When H_{O} (site 3 of 3) in tantalum chromium oxide (Ta2Cr2O11) (R-3m) (1 out of 22) is calculated with PBEsol+DMFT, the long-time d-shell moment in the paramagnet (maximum over sites) is 1.033 Bohr magnetons and the largest unscreened (instantaneous) d-shell local moment is 1.847 Bohr magnetons.
When intermetallic PtNi5 (P4/mmm) is calculated with PBEsol+DMFT, the long-time d-shell moment in the paramagnet (maximum over sites) is 0.377 Bohr magnetons, the largest unscreened (instantaneous) d-shell local moment is 1.056 Bohr magnetons and the mass enhancement m*/m is 2.280.